monoclinic ZrO2 (space group P21/c), interstitial C, charge -1, spin 1/2, about C1 symmetry, nucleus: O with 4 Zr at 2.13 to 2.34 Å, 2.62 Å from the atom with the most spin; HSE (remark: this charge is never the stable one); ¹⁷O isotropic hyperfine coupling constant: -4.96 MHz; anisotropic ¹⁷O hyperfine coupling constant b (A∥ = a + 2b): -2.98 MHz; C_Q(¹⁷O): -0.58 MHz; asymmetry parameter η: 0.67; Voronoi spin population of the atom: 0.020 electrons; spin-up minus spin-down s occupation in the atom's PAW sphere: 0.001 electrons
interstitial Ga in a-C:H (36 at.% H), charge 0, mean over cells' lowest sites; r2SCAN+rVV10 on r2SCAN geometries (remark: not checked against measurements; the glass is a bond-switching model; charge or spin leaves the guest in some cells; the glass settled further in some cells); insertion energy relative to bulk Ga: 1.87 eV; solution energy (atomic Ga reference): -1.16 eV
Mo(N(CH3)2)4 adsorbed on Mo(110) precovered with 4.6 O per nm², 1.75 nm² cell; rev-vdW-DF2 (remark: this method missed its lab check on clean surfaces; an adsorbed state may be short-lived); adsorption energy penalty vs. the clean surface (positive = weaker binding): 0.42 eV
O vacancy in amorphous In–Ga–Zn–O with a cation ratio In:Ga:Zn of 4:1:1, 174-atom sample no. 3; HSE06 + transition-state theory with r2SCAN prefactors (remark: a learned potential made the glass; not checked against measurements); common logarithm of the defect's diffusion coefficient in cm² s⁻¹, charge state +2, 100 °C: -15.9; common logarithm of the defect's diffusion coefficient in cm² s⁻¹, charge state +2, 200 °C: -13.0; common logarithm of the defect's diffusion coefficient in cm² s⁻¹, charge state +2, 300 °C: -11.1; common logarithm of the defect's diffusion coefficient in cm² s⁻¹, charge state +2, 400 °C: -9.9
m-hafnium dioxide, Fe_{Hf}, charge -1, spin 5/2, about C1 symmetry, nucleus: O with 3 Hf at 2.11 to 2.23 Å and 1 Fe at 2.20 Å, 2.2 Å from the atom with the most spin; HSE; principal component of A(¹⁷O) with the smallest absolute value: -4.65 MHz; intermediate-magnitude principal value of the ¹⁷O hyperfine tensor: -5.29 MHz; ¹⁷O HFC principal value A_ii (greatest in magnitude): -12.7 MHz; core spin-polarisation contribution to A_iso(¹⁷O): 1.89 MHz
isolated neutral Xe–Ta diatomic system, lowest electronic state found, relative to the separate atoms; scalar-relativistic ωB97M-V (remark: not checked against measurements; lacks spin-orbit coupling, which matters here); interatomic potential energy U(r) at r = 1.2 Å: 141.1 eV; interatomic potential energy U(r) at r = 1.3 Å: 97.25 eV; interatomic potential energy U(r) at r = 1.4 Å: 67.23 eV; interatomic potential energy U(r) at r = 1.5 Å: 46.20 eV; interatomic potential energy U(r) at r = 1.6 Å: 31.89 eV; interatomic potential energy U(r) at r = 1.8 Å: 15.38 eV
gaseous MoCpMe, name: (cyclopentadienyl)(methyl)molybdenum; B2GP-PLYP-D3(BJ)//ωB97X-D3(BJ) (remark: not checked against measurements; spin-contaminated; an electronic state is unsure); vertical electron affinity (VEA): 0.26 eV
Gd-doped antipolar orthorhombic Pbca Hf0.5Zr0.5O2 with 6.25% Gd on the cation sites and 1.56% charge-compensating O vacancies on the O sites, clamped to the polar phase's (111) plane at -3% biaxial strain, in its own lowest orientation, one quasi-random Hf15Zr15Gd2O63 cell; r²SCAN (remark: not checked against measurements); energy relative to the polar orthorhombic Pca2_1 film: -7.0 meV per formula unit
sapphire (aluminium oxide), Fe_{Al}, with the pure elements as reservoirs; r2SCAN with HSE06 band edges (remark: not checked against measurements); ΔH_f (E_F = E_VBM + E_g/2): 4.61 eV; most stable charge state with the Fermi level at midgap: 0.00 e
zb-ZnO:Cd with Cd on 4.17% of cation sites, stress-free, one quasi-random Zn46Cd2O48 cell; HSE06 on r2SCAN+rVV10 geometries (remark: not checked against measurements); E − E_wz: 22.9 meV per formula unit
dissociation of Al(CH3CH(CH2)CH3)3Br* into Al(CH3CH(CH2)CH3)3* and Br* on Al-terminated γ-TiAl(110); harmonic transition-state theory on optB88-vdW//rev-vdW-DF2 (remark: the same calculation in rev-vdW-DF2 missed its lab check on barriers; only an estimate, as no saddle converged); log10(k_1/s⁻¹), forward step, T = 200 °C: 9.2; log10(k_1/s⁻¹), forward step, T = 300 °C: 9.9; log10(k_1/s⁻¹), forward step, T = 400 °C: 10.3; log10 k_b (s⁻¹ per site, unit coverages) at 300 °C: 13.1
HfO2 (polar orthorhombic, No. 29) doped with In and Nb on 3.12% and 3.12% of the cation sites respectively, stress-free, one quasi-random Hf30InNbO64 cell; LDA (remark: not checked against measurements); a-axis lattice constant: 5.183 Å; b-axis lattice parameter: 4.976 Å; unit-cell dimension along the c axis: 4.999 Å
conversion of the ring species cyclo[CCCH2CHCHCHCH2CH]* to cyclo[CCCH2CHCHCCH2CH]* with release of H* onto Rh(111); rev-vdW-DF2 (remark: this method missed its lab check); forward activation barrier from the adsorbed reactant: 0.58 eV
atomic Cl adsorbed on bare rutile SnO2(110), coverage 0.78 per nm²; RPBE-D3//r2SCAN+rVV10 (remark: not checked against measurements; depends on the slab's thickness); adsorption energy E_ads (negative = exothermic): -1.46 eV; E_ads (vs. ½ Cl2): -0.17 eV
hydrogen interstitial (H_i) in the vicinity of the interface between HfO2/SiO2 and Si0.75Ge0.25(001) coherently strained to silicon, 0.6 Å into the amorphous SiO2 from interface 4, the lower (001) face of Si0.75Ge0.25 against SiO2, bonded to 2 Si at charge +1, bonded to 1 Si at charge -1, Fermi level at the VBM of Si0.75Ge0.25, against H2 molecules; r²SCAN (remark: one site in one model; its depth differs with its charge; not checked against measurements); ΔH_f (q = +1): 1.14 eV; ΔH_f (q = -1): 1.50 eV
Hf0.5Zr0.5O2 (Pca2₁) doped with Ti at 18.8% of the cation sublattice, stress-free, one quasi-random Hf13Zr13Ti6O64 cell, lowest unconstrained path found for polarization reversal in 32 formula units; r2SCAN+rVV10 (remark: not checked against measurements); ferroelectric switching barrier: 25.8 meV per formula unit
H-Si(110) surface with each top Si atom singly terminated, etch step (*Si)(*SiH)2SiCl + H2O(g) → (*Si)(*SiH)SiCl(OH) + *SiH2 (H2O breaking the Si-Si chain bond), 1.25 nm² cell; r2SCAN+rVV10; ZPE correction to the activation energy from the adsorbed state: -0.12 eV; change in zero-point energy from the separated reactants to the transition state: -0.09 eV; zero-point contribution to the adsorption energy of the reactant: 0.03 eV; ΔZPE of reaction, from isolated reactants to product: 0.03 eV
clean (0001) facet of Ru, reaction Hf(NMe2)4 → Hf(NMe2)3* + NMe2* (Hf(NMe2)4 = tetrakis(dimethylamido)hafnium) at a full inhibitor layer of N,N-dimethylaniline (bound by PhNMe2 → C8H10N* + ½ H2; 1.9 per nm²), 1.57 nm² cell; r2SCAN+rVV10 (remark: not checked against measurements; from a constrained structure, not a true saddle; the inhibitors move aside, over an unknown barrier); apparent barrier (transition state vs. separated reactants): 1.14 eV; activation energy E_a referenced to the adsorbed state: 2.07 eV; ΔE_TS = E_TS(with inhibitor) − E_TS(without inhibitor), best site on each surface: 4.33 eV
a-Si3N4 with 4.3 NH2/nm² and 4.3 NH/nm², tricarbonyl(trimethylenemethane)ruthenium adsorbed on a full inhibitor layer of methanesulfonic acid (bound by MeSO3H + NH2* → CH3SO3* + NH3; 3.4 per nm²), less one molecule per cell,, 1.16 nm² cell; HSE06-D3(BJ)//r2SCAN+rVV10 (remark: not checked against measurements; one patch of a glass that a learned potential made; the slab has a lower form); molecular adsorption energy (negative if bound): -0.71 eV
fragmentation of surface-bound SiHCH3 into CH3 and SiH adsorbates on ZrSi2(021) (Si as the terminating layer, unit cell edges c < a < b); optB88-vdW//rev-vdW-DF2 (remark: not checked against measurements); reaction energy with each species adsorbed separately: -0.37 eV
4H-SiC (space group P63mc), F on C's site, 4H polytype, hexagonal (h) C site, neutral, 1 unpaired electron, F relaxed off the site, 1e20 defects/cm³, 300 K, relaxation-time approximation; PBEsol (partly with r2SCAN force constants) + T-matrix and Boltzmann transport (remark: the same calculation in r2SCAN missed its lab check; leaves out scattering by the defect's spin or reorientation; may not be converged in the phonon mesh; from a small supercell, whose images affect the defect strongly; rough, as an atom is too loosely held to be harmonic); 50% accumulation frequency of the lattice thermal conductivity: 2.3 THz; phonon MFP at 50% thermal conductivity accumulation: 1000 nm
molybdenum mononitride (MoN) (space group Pnma, orthorhombic), Cu_{Mo}, rich limits set by the pure elements or spontaneous vacancies, ignoring other compounds; RPBE on r2SCAN geometries (remark: not checked against measurements; the perfect host can distort, which makes this less sure); defect formation energy of dissolved Cu, Mo-rich chemical potentials, bulk Cu reference: 1.86 eV; defect formation energy of dissolved Cu, N-rich chemical potentials, bulk Cu reference: 1.43 eV
gaseous CuBr2⁺, triplet, cation of: copper dibromide; ωB97X-D3(BJ) (remark: a ground state's spin is unsure); harmonic normal-mode frequency no. 1 of 4 counted from the lowest: 48 cm⁻¹; harmonic normal-mode frequency no. 2 of 4 counted from the lowest: 50 cm⁻¹; harmonic normal-mode frequency no. 3 of 4 counted from the lowest: 164 cm⁻¹; harmonic normal-mode frequency no. 4 of 4 counted from the lowest: 264 cm⁻¹
SiO2 on Si0.75Ge0.25(001) pseudomorphic to Si, O vacancy (charge 0; 0.7 Å into the amorphous SiO2 from the interface; nearest its centre are Si at 1.3 Å, Si at 1.4 Å and O at 2.4 Å) in a stack; PBEsol on HSE06 geometries (remark: atoms' shifts narrowly missed their lab check; one small model of the interface; the alloy is an ordered stand-in); change in initial-state O 1s binding energy caused by the defect at one atom 3.4 Å from its centre: 0.06 eV; change in initial-state Si 2p binding energy caused by the defect at one atom 3.4 Å from its centre: 0.11 eV; change in initial-state O 1s binding energy caused by the defect at one atom 3.7 Å from its centre: 0.05 eV; change in initial-state O 1s binding energy caused by the defect at one atom 3.8 Å from its centre: 0.02 eV; defect-induced Si 2p XPS binding energy shift in the initial-state approximation, averaged over 2 atoms located 3.9 Å from the center of the defect: -0.01 eV; defect-induced Si 2p XPS binding energy shift in the initial-state approximation, averaged over 2 atoms located 4.0 Å from the center of the defect: 0.03 eV
gaseous SO2(OH), name: hydroxodioxosulfur; ωB97X-D3(BJ); shortest S–O bond length (central atom to ligand): 1.435 Å; maximum centre-to-ligand S–O distance: 1.611 Å; smallest O–S–O bond angle: 106 °; ∠(O–S–O)_max: 123 °
Mo(NMe2)4 adsorbed on α-cristobalite SiO2(101) with 4.9 single silanols per nm², coverage 0.61 per nm², intact; r2SCAN+rVV10; E_def,surf: 0.22 eV; deformation energy of the adsorbate: 0.11 eV; adsorbate-slab interaction energy, excluding deformation energies: -1.27 eV; E_ads,nl (nonlocal dispersion part of the adsorption energy): -0.48 eV
rutile germanium oxide, N_{O}, in its lowest form at each charge; DD-r2SCAN (remark: not checked against measurements); relaxation volume (charge state -1, electron reservoir at the VBM): 2.9 Å3; defect relaxation volume in charge state -1 at E_F = E_CBM: -5.5 Å3; ∂E^f/∂ε_biax, (001) plane, tensile ε > 0, q = -1, E_F = VBM: -64 meV/%; formation energy change per unit tensile strain under [100] uniaxial stress, q = -1, E_F at the valence band maximum: -17 meV/%
HfO2 (Pca2₁) doped with Zr at 75% of the cation sublattice, stress-free, one quasi-random Zr24Hf8O64 cell, uniform polarization reversal through the tetragonal structure; HSE06 on r2SCAN+rVV10 geometries (remark: not checked against measurements); ferroelectric switching barrier: 49.8 meV per formula unit
CaAu (space group Cmcm), r2SCAN structure, axes a < c < b; r2SCAN + Boltzmann transport with a constant relaxation time (remark: this method missed its lab check on Hall coefficients for a constant mean free path; a component's sign depends on the scattering that is assumed); normal Hall coefficient at 295 K (low field along a, negative for n-type conduction): -0.737 ×10⁻¹⁰ m³/C; ordinary low-field Hall coefficient R_H for B ∥ b at 295 K (negative for electrons): 0.283 ×10⁻¹⁰ m³/C; weak-field ordinary Hall constant at 295 K for a c-axis field (positive if hole-like): 0.464 ×10⁻¹⁰ m³/C; direction-averaged ordinary low-field Hall coefficient R_H at 295 K (negative for electrons): 0.003 ×10⁻¹⁰ m³/C
reduced-density amorphous InGaZnO4 (ρ = 4.75 g cm⁻³), Ga atom (bonded to 4 O; 3.64 Å from the defect) at an O vacancy (charge 0; the missing O was bonded to 1 In and 2 Ga; nearest metals In at 1.6 Å, Ga at 1.6 Å, Ga at 2.5 Å, Ga at 3.3 Å and Ga at 3.6 Å); LAK on r2SCAN geometries (remark: such values missed their lab check; a learned potential made the glass; includes a lasting rearrangement of the glass); nuclear quadrupole coupling constant C_Q of ⁷¹Ga: -15.5 MHz
substitutional defect In_Sn in an unsupported 1T-SnSe2 sheet one monolayer thick; r2SCAN+rVV10+SOC (remark: one charge is never the lowest in HSE06 (negative U); such values missed their lab check); donor level (+1/0) above E_v: 0.11 eV; donor level (+1/0) below E_c: 0.97 eV; (+1/0) transition level referenced to vacuum: -6.18 eV; acceptor level (0/−1) above E_v: 0.40 eV; acceptor level (0/−1) below E_c: 0.68 eV; (0/-1) transition level referenced to vacuum: -5.90 eV
Rh(fcc)/W(bcc, 2 ML)/Rh(fcc) stack in the (111)/(110)/(111) orientation, listed from the bottom up, matched at 6:5:6 surface cells, strained by up to 2.6%, each crystal's close-packed rows turned from the last one's by 19° then 19°, the two leads aligned; r²SCAN (remark: this method missed its lab check; an idealized interface; it has moments that may be an artifact); adhesion energy of the W/upper Rh interface: 5.13 J/m2